Simulation summary

(10-1) Ta5TiC3 surface in C2/m, monoclinic, TiTa2 termination above Ta6C6 by r2SCAN -> surface energy 2.88 J/m2